- Si(100)-(2×1), with one H on each dimer atom, then modified (H replaced by F: 0.8 per nm²), recoil ejection of SiF from the surface, kick along the outward normal to the group SiF as a whole, which has 3 Si-Si bonds to the surface and whose Si lies 1.51 Å below the highest atom, 1.18 nm² cell at 0 K: r²SCAN (remark: this method missed its lab check on differences between elements' cohesive energies) neutral SiF removal energy at frozen geometry 6.41 eV
- initially bare TiN(100), then modified (N replaced by 2 O: 1.4 per nm²), recoil ejection of O from the surface, kick along the outward normal to the O atom, which has 1 O-Ti bond to the surface and is outermost, 0.71 nm² cell at 0 K: PBEsol on r²SCAN geometries (remark: not checked against measurements) neutral O removal energy at frozen geometry 8.03 eV
- initially bare Cu(110), then modified (added Cl: 1.4 per nm²), recoil ejection of Cl from the surface, kick along the outward normal to the Cl atom, which has 2 Cl-Cu bonds to the surface and is outermost, 0.72 nm² cell at 0 K: PBEsol on r²SCAN geometries (remark: the same calculation in r2SCAN missed its lab check on differences between elements' cohesive energies) neutral Cl removal energy at frozen geometry 3.91 eV
- initially bare monoclinic HfO2(-111), then modified (O replaced by 2 F: 5.3 per nm²), recoil ejection of HfF from the surface, kick along the outward normal to the group HfF as a whole, which has 3 Hf-O and 4 Hf-F bonds to the surface and whose Hf lies 1.86 Å below the highest atom, 1.31 nm² cell at 0 K: RPBE on r²SCAN geometries (remark: not checked against measurements) neutral HfF removal energy at frozen geometry 18.04 eV